Simulation summary

| crystal | symmetry | system | functional | remark | result |
|---|---|---|---|---|---|
| Ga2O8Sc2Si | C2/m, no. 12 | - | PBE | doubtful | hole eff. mass (directional harmonic avg.) 3.986 m0 |
| ordered Si0.5Sn0.5 | R3m, no. 160 | - | SCAN | - | hole eff. mass (directional harmonic avg.) 0.125 m0 |
| yttrium indium nitride YIn5N6 | P-3m1, no. 164 | - | PBEsol | doubtful | hole eff. mass (directional harmonic avg.) 0.432 m0 |
| ordered Ga0.5Al0.5Sb0.25As0.75 | P-4m2, no. 115 | - | rev-vdW-DF2 | - | hole eff. mass (directional harmonic avg.) 0.100 m0 |
| ordered Sc0.875In0.125N | C2/m, no. 12 | (010) biaxial strain, ε = -1% | PBE | - | hole eff. mass (directional harmonic avg.) 0.406 m0; E_strain 3.254 meV/atom; avg. in-plane stress (+ = tension) -4.528 GPa |
| ordered GaSe0.75S0.25 | R3m, no. 160 | - | PBE+D3(BJ) | - | hole eff. mass (directional harmonic avg.) 0.257 m0 |
| tin sulfide SnS | - | sheet, at the lattice parameters of SnSe | PBEsol | - | hole eff. mass (directional harmonic avg.) 0.232 m0 |
| lead zirconium oxide PbZrO3 | Amm2, no. 38 | (001) biaxial strain, ε = -0.8% | r²SCAN | - | hole eff. mass (directional harmonic avg.) 0.601 m0; E_strain 1.758 meV/atom; avg. in-plane stress (+ = tension) -2.208 GPa |
| ordered Hf0.5Ti0.5GeO4 | Immm, no. 71 | - | PBE | - | hole eff. mass (directional harmonic avg.) 1.853 m0 |
| ordered Ca0.5Sr0.5ZrO3 | P4/mmm, no. 123 | - | PBE | doubtful | hole eff. mass (directional harmonic avg.) 1.247 m0 |
| yttrium scandium indium nitride YSc3InN5 | Cm, no. 8 | (010) biaxial strain, ε = -0.5% | PBEsol | - | hole eff. mass (directional harmonic avg.) 0.575 m0; E_strain 0.891 meV/atom; avg. in-plane stress (+ = tension) -2.155 GPa |
| hexagonal Cl3CsMg | P63/mmc, no. 194 | +1.5% strain along [0001], no Poisson relaxation | PBE | - | hole eff. mass (directional harmonic avg.) 2.396 m0; E_strain 0.824 meV/atom; uniaxial normal stress (compression negative) 0.713 GPa |